Computed values

B3LYP predicts that Cd4STe3 (space group R3m) has a calculated minimum direct band gap of 1.411 eV.
PBEsol gives HgCoC4N4Se4 (space group I-4) ((001)-plane biaxial strain: -0.8%) (remark: doubtful: it relaxed to a cell whose proportions differ from the given one's by over 8%) a net magnetization of 0.21 μB per atom.
BEEF-vdW predicts that HfZrNi2Au intermetallic (space group Cmmm) has an average DOS within approximately ±0.2 eV of the Fermi level of 0.653 states/eV per atom.
r2SCAN predicts that manganese cobalt boride (Mn2Co21B6) (space group Fm-3m) ((001)-plane biaxial strain: -0.75%) (remark: doubtful) has a mean atomic volume of 9.7 Å³ per atom.
LDA gives AgRh2CoAl4 intermetallic (space group R-3m) an average DOS within approximately ±0.2 eV of the Fermi level of 0.518 states/eV per atom.
PBEsol predicts that magnesium mercury zinc telluride (MgHg2ZnTe4) (space group P3m1) (remark: doubtful: the gap is so narrow that the bands may be crossed or inverted) has a calculated band gap E_g of 0.14 eV.
PBEsol predicts that yttrium copper tin selenide (Y3CuSnSe7) (space group P63) has a calculated band gap E_g of 1.09 eV.
vdW-DF2 predicts that sodium silver chromium oxide (NaAgCrO4) (space group I-4) has a m_e* of 1.43 m₀.